According to r2SCAN, Pt2Si [I4/mmm] (remark: not checked against measurements) has a Schottky defect formation energy per formula unit (defects far apart) of 3.49 eV, an antisite pair formation energy (defects far apart) of 5.75 eV, a Pt Frenkel pair formation energy (defects far apart) of 4.03 eV and a Si Frenkel pair formation energy (defects far apart) of 4.28 eV.

According to RPBE, RuAl [Pm-3m] (remark: not checked against measurements; uses lower magnetic states in which it wasn't relaxed) has a Schottky defect formation energy per formula unit (defects far apart) of 4.51 eV, an antisite pair formation energy (defects far apart) of 2.11 eV, a Ru Frenkel pair formation energy (defects far apart) of 6.40 eV and a Al Frenkel pair formation energy (defects far apart) of 8.29 eV.

According to r2SCAN, TiSi [Pnma] (remark: not checked against measurements; uses lower magnetic states in which it wasn't relaxed) has a Schottky defect formation energy per formula unit (defects far apart) of 4.63 eV, an antisite pair formation energy (defects far apart) of 7.07 eV, a Ti Frenkel pair formation energy (defects far apart) of 8.43 eV and a Si Frenkel pair formation energy (defects far apart) of 6.69 eV.

At the PBEsol level, Mo3Al [Pm-3n] (remark: not checked against measurements) shows a Schottky defect formation energy per formula unit (defects far apart) of 12.92 eV, an antisite pair formation energy (defects far apart) of 2.70 eV, a Mo Frenkel pair formation energy (defects far apart) of 10.87 eV and a Al Frenkel pair formation energy (defects far apart) of 10.23 eV.

At the r2SCAN level, Ru2Si [Pnma] (remark: not checked against measurements) shows a Schottky defect formation energy per formula unit (defects far apart) of 5.77 eV, an antisite pair formation energy (defects far apart) of 2.12 eV, a Ru Frenkel pair formation energy (defects far apart) of 5.75 eV and a Si Frenkel pair formation energy (defects far apart) of 5.77 eV.

According to RPBE, Ni2Al3 [P-3m1] (remark: not checked against measurements) has a Schottky defect formation energy per formula unit (defects far apart) of 9.15 eV, an antisite pair formation energy (defects far apart) of 2.79 eV, a Ni Frenkel pair formation energy (defects far apart) of 1.22 eV and a Al Frenkel pair formation energy (defects far apart) of 3.18 eV.

According to RPBE, Pd2Al3 [P-3m1] (remark: not checked against measurements) has a Schottky defect formation energy per formula unit (defects far apart) of 6.87 eV, an antisite pair formation energy (defects far apart) of 2.62 eV, a Pd Frenkel pair formation energy (defects far apart) of 1.41 eV and a Al Frenkel pair formation energy (defects far apart) of 2.22 eV.